Simulation summary

Fe$_{4}$PtPd$_{3}$ in P4/mmm, No. 123, fixed Fe$_{4}$CoPd$_{3}$ cell / r2SCAN / magnetic moment 1.8 Bohr magnetons per atom
In$_{2}$CuVS$_{4}$ in Amm2, No. 38 / r2SCAN / magnetic moment 0.3 Bohr magnetons per atom
HfNi$_{6}$Zn in P-6m2, No. 187 / HSE06 / magnetic moment 0.2 Bohr magnetons per atom
PuSn$_{2}$ in Cmmm, No. 65 / PBEsol+SOC / magnetic moment 0.0 Bohr magnetons per atom
Mn$_{5}$Zn in Cmmm, No. 65 / PBEsol / magnetic moment 0.5 Bohr magnetons per atom
Cu4Co8Sn3Si in R-3m, at 2 GPa / r2SCAN / magnetic moment 0.5 Bohr magnetons per atom
Ti2FeN in P63/mmc / HSE12s / magnetic moment 0.3 Bohr magnetons per atom
CaFeSb$_{2}$ in P4/nmm, No. 129 / optB86b-vdW+SOC / magnetic moment 0.0 Bohr magnetons per atom
Fe3RhSi4 in R3 / MN15-L / magnetic moment 0.5 Bohr magnetons per atom
In$_{2}$Ga$_{2}$ZnCuO$_{8}$ in Pm, No. 6, +2% strain applied along the [010] axis / LDA / magnetic moment 0.1 Bohr magnetons per atom
BaEuCu$_{2}$Se$_{2}$F$_{2}$ in P4mm, No. 99 / PBEsol / magnetic moment 0.9 Bohr magnetons per atom
Co8InSiAl6 in Fmmm / PBEsol / magnetic moment 0.1 Bohr magnetons per atom